First-principles data

Crystal	System	Functional	Remark	ΔE_seg, most stable site, referenced to the like site in bulk CoSi2 (negative for binding) [eV]
Ag substituting for Co at the Σ11 (113)[1-10] symmetric tilt grain boundary in fluorite CoSi2	1.07 solute atoms per nm²	r²SCAN	not checked against measurements	-0.80